Computed values

Calculations on NiAuAl$_{4}$ (P3m1) (on the lattice of NiCuAl4) with r²SCAN yield a mean distance to the nearest neighbour of 2.561 Å and a mean distance from the Au site to its 12 nearest neighbours of 2.751 Å. Calculations on Mo2CrVC2N2 (P-3m1) (using the TiCrMo2C2N2 cell parameters) with r²SCAN yield a mean distance to the nearest neighbour of 2.116 Å and a mean distance from the V site to its 6 nearest neighbours of 2.119 Å.